tetragonal NiRh3Pt4 (space group I4/mmm, tetragonal); DFT-r2SCAN; mean Bader charge on nickel atoms: 0.47 e; mean Bader charge on rhodium atoms: 0.17 e; mean Bader charge on platinum atoms: -0.25 e
orthorhombic Sc2Rh2In (space group Immm, orthorhombic); DFT-r2SCAN; mean Bader charge on scandium atoms: 1.56 e; mean Bader charge on rhodium atoms: -1.52 e; mean Bader charge on indium atoms: -0.07 e
monoclinic YbP5O14 (space group C2/c, monoclinic); DFT-r2SCAN; mean Bader charge on ytterbium atoms: 2.38 e; mean Bader charge on phosphorus atoms: 3.88 e; mean Bader charge on oxygen atoms: -1.56 e
orthorhombic TiCu3Ga (space group Cmcm, orthorhombic); DFT-r2SCAN; mean Bader charge on titanium atoms: 1.36 e; mean Bader charge on copper atoms: -0.42 e; mean Bader charge on gallium atoms: -0.09 e
triclinic Pr7C3I10 (space group P-1, triclinic); r2SCAN+rVV10; mean Bader charge on praseodymium atoms: 1.62 e; mean Bader charge on carbon atoms: -1.41 e; mean Bader charge on iodine atoms: -0.71 e
cubic YScRh2 (space group Fm-3m, cubic); DFT-r2SCAN; mean Bader charge on yttrium atoms: 1.61 e; mean Bader charge on scandium atoms: 1.57 e; mean Bader charge on rhodium atoms: -1.59 e
orthorhombic Tl2CdBr4 (space group Pbam, orthorhombic); r2SCAN+rVV10; mean Bader charge on thallium atoms: 0.68 e; mean Bader charge on cadmium atoms: 1.09 e; mean Bader charge on bromine atoms: -0.61 e
rhombohedral Sc4NiPd2 (space group R-3m, rhombohedral); DFT-r2SCAN; mean Bader charge on scandium atoms: 1.50 e; mean Bader charge on nickel atoms: -1.39 e; mean Bader charge on palladium atoms: -2.31 e
LaRh2As2 (space group I4/mmm); DFT-r2SCAN; mean Bader charge on lanthanum atoms: 1.53 e; mean Bader charge on rhodium atoms: -0.31 e; mean Bader charge on arsenic atoms: -0.46 e
trigonal KSr2Nb3O9 (space group P-3m1, trigonal); DFT-r2SCAN; mean Bader charge on potassium atoms: 0.83 e; mean Bader charge on strontium atoms: 1.64 e; mean Bader charge on niobium atoms: 2.62 e; mean Bader charge on oxygen atoms: -1.33 e
C14H18Cl3NO2S (space group P21); r2SCAN+rVV10; mean Bader charge on carbon atoms: 0.17 e; mean Bader charge on hydrogen atoms: 0.05 e; mean Bader charge on oxygen atoms: -1.20 e; mean Bader charge on nitrogen atoms: -1.37 e; mean Bader charge on sulfur atoms: 0.92 e; mean Bader charge on chlorine atoms: -0.19 e
monoclinic NSe2Cl3 (space group P2_1/c, monoclinic); r2SCAN+rVV10; mean Bader charge on nitrogen atoms: -0.99 e; mean Bader charge on selenium atoms: 1.11 e; mean Bader charge on chlorine atoms: -0.41 e
hexagonal Mg5Al (space group P-62m, hexagonal); DFT-r2SCAN; mean Bader charge on aluminum atoms: -3.58 e
C7H12INO (space group P-1); r2SCAN+rVV10; mean Bader charge on carbon atoms: 0.26 e; mean Bader charge on hydrogen atoms: 0.07 e; mean Bader charge on oxygen atoms: -1.26 e; mean Bader charge on nitrogen atoms: -1.33 e; mean Bader charge on iodine atoms: -0.06 e
thiospinel CuIr2S4 (space group Fd-3m, cubic); DFT-r2SCAN; mean Bader charge on copper atoms: 0.58 e; mean Bader charge on iridium atoms: 0.63 e; mean Bader charge on sulfur atoms: -0.46 e
monoclinic Sc2Mo4Ga3C3 (space group C2/c, monoclinic); DFT-r2SCAN; mean Bader charge on scandium atoms: 1.59 e; mean Bader charge on molybdenum atoms: 0.84 e; mean Bader charge on gallium atoms: -0.58 e; mean Bader charge on carbon atoms: -1.60 e
hexagonal CaY5In3 (space group P6_3/mcm, hexagonal); DFT-r2SCAN; mean Bader charge on calcium atoms: 1.19 e; mean Bader charge on yttrium atoms: 1.24 e; mean Bader charge on indium atoms: -2.46 e
Mo3S4 (space group R-3); DFT-r2SCAN; mean Bader charge on molybdenum atoms: 1.08 e; mean Bader charge on sulfur atoms: -0.81 e
hexagonal Ra2Zn2Sb2O (space group P6_3/mmc, hexagonal); r2SCAN+rVV10; mean Bader charge on radium atoms: 1.40 e; mean Bader charge on zinc atoms: 0.46 e; mean Bader charge on antimony atoms: -1.17 e; mean Bader charge on oxygen atoms: -1.38 e
tetragonal Au5Zn3 (space group P4/mmm, tetragonal); DFT-r2SCAN; mean Bader charge on gold atoms: -0.40 e; mean Bader charge on zinc atoms: 0.67 e
Ta5Nb4Au2 (space group P-1); DFT-r2SCAN; mean Bader charge on tantalum atoms: 0.21 e; mean Bader charge on niobium atoms: 0.36 e; mean Bader charge on gold atoms: -1.23 e
Y3RuPt2In2Sn (space group Amm2); DFT-r2SCAN; mean Bader charge on yttrium atoms: 1.72 e; mean Bader charge on ruthenium atoms: -1.16 e; mean Bader charge on platinum atoms: -1.85 e; mean Bader charge on indium atoms: -0.07 e; mean Bader charge on tin atoms: -0.17 e
monoclinic Pd6Zn3In (space group P2_1/m, monoclinic); DFT-r2SCAN; mean Bader charge on palladium atoms: -0.37 e; mean Bader charge on zinc atoms: 0.50 e; mean Bader charge on indium atoms: 0.73 e
tetragonal ScMg2Cu (space group I4/mmm, tetragonal); DFT-r2SCAN; mean Bader charge on scandium atoms: 1.30 e; mean Bader charge on magnesium atoms: 0.44 e; mean Bader charge on copper atoms: -2.19 e
orthorhombic ScTi2 (space group Cmcm, orthorhombic); DFT-r2SCAN; mean Bader charge on scandium atoms: 1.13 e; mean Bader charge on titanium atoms: -0.57 e
InAsSe3S (space group P1); r2SCAN+rVV10; mean Bader charge on indium atoms: 1.17 e; mean Bader charge on arsenic atoms: 0.76 e; mean Bader charge on selenium atoms: -0.43 e; mean Bader charge on sulfur atoms: -0.65 e
monoclinic K3MgPu2O9 (space group Cm, monoclinic); r2SCAN+U; mean Bader charge on potassium atoms: 0.85 e; mean Bader charge on magnesium atoms: 1.78 e; mean Bader charge on plutonium atoms: 2.70 e; mean Bader charge on oxygen atoms: -1.08 e
Sr8Rh2Pd (space group P-1); DFT-r2SCAN; mean Bader charge on strontium atoms: 0.88 e; mean Bader charge on rhodium atoms: -2.36 e; mean Bader charge on palladium atoms: -2.35 e
orthorhombic K3AuTe (space group Cmcm, orthorhombic); r2SCAN+rVV10; mean Bader charge on potassium atoms: 0.77 e; mean Bader charge on gold atoms: -0.86 e; mean Bader charge on tellurium atoms: -1.46 e
orthorhombic Ir6Zn5Si (space group Immm, orthorhombic); DFT-r2SCAN; mean Bader charge on iridium atoms: -0.76 e; mean Bader charge on zinc atoms: 0.63 e; mean Bader charge on silicon atoms: 1.39 e
GeSe (space group Cmcm); r2SCAN+rVV10; mean Bader charge on germanium atoms: 0.72 e; mean Bader charge on selenium atoms: -0.72 e
tetragonal Ca2Ni3RuAs4 (space group P-4m2, tetragonal); DFT-r2SCAN; mean Bader charge on calcium atoms: 1.41 e; mean Bader charge on nickel atoms: -0.13 e; mean Bader charge on ruthenium atoms: -0.29 e; mean Bader charge on arsenic atoms: -0.54 e